First-principles data

* calcium yttrium aluminate in #107: r2SCAN+rVV10 electron band mass 0.60 m_0
* Ba5Sb2O2 in P4/mmm: r2SCAN, without spin-orbit coupling, over all directions electron band mass 0.31 m_0
* Ba3Zr2O7 in I4/mmm: HSE06 with spin-orbit coupling where it matters, over all directions electron band mass 0.54 m_0
* kesterite-type copper magnesium tin selenide: r2SCAN+rVV10, without spin-orbit coupling, over all directions electron band mass 0.09 m_0
* olivine-type Cd2GeO4 in Pnma: HSE06 with spin-orbit coupling where it matters, over all directions electron band mass 0.28 m_0 [experimental value: Cd2GeO4 (amorphous): electron mass 0.33 m_e]
* VCu<sub>3</sub>Te<sub>3</sub>Se in #160: r2SCAN+rVV10 electron band mass 2.05 m_0
* orthorhombic magnesium germanium nitride: r2SCAN, without spin-orbit coupling, over all directions electron band mass 0.27 m_0
* CdHgTeS in #160, carriers: electrons: HSE06 without spin-orbit coupling, over all directions electron band mass 0.07 m_0
* Ba7SrTi8O24 in I4mm: HSE06 with spin-orbit coupling where it matters, over all directions electron band mass 0.67 m_0
* CsLaCdS3 in Cmcm: r2SCAN+rVV10, without spin-orbit coupling, over all directions electron band mass 0.38 m_0
* Zn3BeO4 in I-42m: r2SCAN, without spin-orbit coupling, over all directions electron band mass 0.30 m_0
* LiTl3O2 in C2/m: r2SCAN, over all directions electron band mass 0.44 m_0
* BeGeN<sub>2</sub> in #33: HSE06 with spin-orbit coupling where it matters, over all directions electron band mass 0.38 m_0
* cubic sodium tetraselenoantimonate in #217: r2SCAN, without spin-orbit coupling, over all directions electron band mass 0.62 m_0
* scandium indium oxide (Sc<sub>2</sub>In<sub>4</sub>O<sub>9</sub>) in #165: HSE06 with spin-orbit coupling where it matters, over all directions electron band mass 0.33 m_0
* RbHg(NO3)Cl2 in P63/mmc: r2SCAN+rVV10 electron band mass 1.21 m_0
* Bi<sub>2</sub>GeO<sub>5</sub> in #36: r2SCAN+rVV10 electron band mass 0.51 m_0
* Cu<sub>7</sub>AsS<sub>6</sub> in #198: r2SCAN, without spin-orbit coupling, over all directions electron band mass 0.40 m_0
* bismuth vanadium oxide (Bi<sub>4</sub>V<sub>2</sub>O<sub>11</sub>) in #14: HSE06 with spin-orbit coupling where it matters electron band mass 1.16 m_0
* barium scandium oxide (Ba<sub>2</sub>Sc<sub>2</sub>O<sub>5</sub>) in #55: HSE06 with spin-orbit coupling where it matters, over all directions electron band mass 1.09 m_0
* CdSiN<sub>2</sub> in #33: HSE06 with spin-orbit coupling where it matters, over all directions electron band mass 0.35 m_0
* zinc-blende magnesium monosulfide: r2SCAN, without spin-orbit coupling, over all directions electron band mass 0.28 m_0
* Ag7AuAl8O16 in P-6m2, carriers: electrons: HSE06 with spin-orbit coupling where it matters, over all directions electron band mass 0.62 m_0
* orthorhombic lanthanum indium oxide in #62: HSE06 with spin-orbit coupling where it matters, over all directions electron band mass 0.44 m_0
* ordered AlTe<sub>0.5</sub>S<sub>2.5</sub> in #1: r2SCAN+rVV10, without spin-orbit coupling, over all directions electron band mass 0.85 m_0
* BiGaO3 in Pcca: HSE06 with spin-orbit coupling where it matters, over all directions electron band mass 0.39 m_0
* Cu<sub>7</sub>PS<sub>6</sub> in #198: r2SCAN, without spin-orbit coupling, over all directions electron band mass 0.66 m_0
* Cd2ZnO3 in Imm2: HSE06 with spin-orbit coupling where it matters, over all directions electron band mass 0.19 m_0
* ordered Cd<sub>0.2</sub>Zn<sub>0.8</sub>O in #119: HSE06 with spin-orbit coupling where it matters, over all directions electron band mass 0.24 m_0
* TiPrSbO<sub>6</sub> in #149: HSE06 with spin-orbit coupling where it matters, over all directions (remark: without spin-orbit coupling) electron band mass 0.99 m_0
* AgMo2SbO8 in C2/m: r2SCAN+rVV10 electron band mass 6.44 m_0
* clinopyroxene ZnCaGe<sub>2</sub>O<sub>6</sub> in #15: HSE06 with spin-orbit coupling where it matters, over all directions electron band mass 0.36 m_0